formula	method	remark	result
the Σ5 (001) twist grain boundary in fcc Ag	r²SCAN	this method missed its lab check	grain boundary energy 0.452 J/m²; excess volume per area 0.34 Å
asymmetric 40.5° grain boundary (5 -14 3)/(-5 -13 6) (Σ23) in CsCl-type RuAl	PBEsol	not checked against measurements	grain boundary energy 1.68 J/m²
asymmetric 51.7° grain boundary (6 -8 5)/(2 0 -1) (Σ25) in bcc Mo	PBEsol	not checked against measurements	grain boundary energy 1.97 J/m²
the (411) twin boundary in rutile TiO2	r²SCAN	not checked against measurements; may depend on the cell's size; a lower structure may exist; the boundary is a wide layer	grain boundary energy 1.082 J/m²; excess volume per area 0.43 Å
Σ = 19 (532)[-111] symmetrical tilt boundary in CsCl-type NiAl	PBEsol	not checked against measurements; may depend on the cell's size	grain boundary energy 0.998 J/m²
(40-43) twin grain boundary in WC-structured WC	r²SCAN	not checked against measurements	grain boundary energy 3.666 J/m²; excess volume per area 0.24 Å
the Σ19 (331)[1-10] symmetric tilt grain boundary in diamond-cubic Ge	HSE06	not checked against measurements	grain boundary energy 0.273 J/m²
the Σ29 (423)[11-2] symmetric tilt grain boundary in fcc Rh	RPBE	the same calculation in r2SCAN missed its lab check	grain boundary energy 1.224 J/m²
the Σ73 (981)[-111] symmetric tilt grain boundary in bcc W	r²SCAN	this method missed its lab check	grain boundary energy 1.942 J/m²; excess volume per area 0.15 Å
(311) twin boundary in WSi2 with the C11b structure	RPBE	not checked against measurements	grain boundary energy 1.934 J/m²
Σ5 (210)[001] symmetric tilt grain boundary in bcc Nb	PBEsol	the same calculation in r2SCAN missed its lab check	grain boundary energy 1.290 J/m²
asymmetric 90° grain boundary (-2 -2 1)/(1 2 -2) in C49 ZrSi2	RPBE	not checked against measurements; nearly the same lattice carries on across it, as at a twin	grain boundary energy 0.74 J/m²